With PBE, we obtain for tetragonal Cd2MgTe4Zn (space group I-4, #82) a calculated minimum direct band gap of 1.098 eV.
With HSE06@PBE, we obtain for orthorhombic O4SiSn (space group Pmn21, #31) a calculated minimum direct band gap of 3.889 eV.
Calculations on Ga2PCl (space group P-6m2) with rev-vdW-DF2 yield a calculated minimum direct band gap of 0.856 eV.
With vdW-DF, we obtain for tetragonal InO4V (space group I41/a, #88) a calculated minimum direct band gap of 1.718 eV.
With LDA, we obtain for tetragonal CdMg2O4Zn (space group P4/mmm, #123) (uniaxially strained by -2% along [110]) (remark: doubtful: the gap is so narrow that the bands may be crossed or inverted) a calculated minimum direct band gap of 1.876 eV.
Calculations on monoclinic AlAs6Ga6Sb (space group Cm, #8) (1 GPa) with HSE06@PBE yield a calculated minimum direct band gap of 1.114 eV.
Calculations on rhombohedral Be3CdS2Te2 (space group R3m, #160) with B3LYP yield a calculated minimum direct band gap of 2.615 eV.
With r2SCAN, we obtain for rhombohedral GeO6Sc2Ti (space group R3, #146) (+2% equibiaxial strain in (0001)) a calculated minimum direct band gap of 2.039 eV.